## aluminum vanadium oxide (AlV3O9) (space group #15), positive charge carriers (holes)
HSE06+SOC results
remark: The holes are so heavy that they may hop rather than move in bands, which the calculation assumes
Seebeck coefficient at 900 K (doping 1e+18 per cm³): 820 μV/K
Seebeck coefficient at 900 K (doping 1e+19 per cm³): 622 μV/K
Seebeck coefficient at 900 K (doping 1e+20 per cm³): 423 μV/K
Seebeck coefficient at 900 K (doping 1e+21 per cm³): 223 μV/K

## strontium cobalt nitride (Sr2CoN2) (space group #139)
r²SCAN results
isochoric specific heat at 298 K: 0.408 J/(g K)

## magnesium phosphide (MgP2) (space group #96), positive charge carriers (holes)
r2SCAN+SOC results
Seebeck coefficient at 600 K (doping 1e+18 per cm³): 741 μV/K
Seebeck coefficient at 600 K (doping 1e+19 per cm³): 543 μV/K
Seebeck coefficient at 600 K (doping 1e+20 per cm³): 346 μV/K
Seebeck coefficient at 600 K (doping 1e+21 per cm³): 155 μV/K

## K3Nb(O2)4 (potassium tetraperoxoniobate) (space group #121), electron transport
HSE06+SOC results
Seebeck coefficient at 300 K (doping 1e+18 per cm³): -613 μV/K
Seebeck coefficient at 300 K (doping 1e+19 per cm³): -415 μV/K
Seebeck coefficient at 300 K (doping 1e+20 per cm³): -224 μV/K
Seebeck coefficient at 300 K (doping 1e+21 per cm³): -74 μV/K

## V3O5 (trivanadium pentoxide) (space group #2)
r2SCAN+U results
rms displacement at 298 K (V, a): 0.058 Å
rms displacement at 298 K (V, b): 0.058 Å
rms displacement at 298 K (V, c): 0.059 Å
rms displacement at 298 K (O, a): 0.068 Å
rms displacement at 298 K (O, b): 0.071 Å
rms displacement at 298 K (O, c): 0.072 Å

## Li2PtO3 (lithium platinate) (space group #12), positive charge carriers (holes)
HSE06+SOC results
highest power factor over relaxation time (300 K): 27 ×10¹⁰ W/(m K² s)
highest power factor over relaxation time (600 K): 28 ×10¹⁰ W/(m K² s)
highest power factor over relaxation time (900 K): 25 ×10¹⁰ W/(m K² s)

## glaserite-type K3HoV2O8, electron transport
r2SCAN+SOC results
Seebeck coefficient at 900 K (doping 1e+18 per cm³): -769 μV/K
Seebeck coefficient at 900 K (doping 1e+19 per cm³): -571 μV/K
Seebeck coefficient at 900 K (doping 1e+20 per cm³): -374 μV/K
Seebeck coefficient at 900 K (doping 1e+21 per cm³): -185 μV/K

## LiTbSe2 (space group R-3m)
r²SCAN results
remark: without LO-TO splitting
highest zone-center phonon: 248 cm⁻¹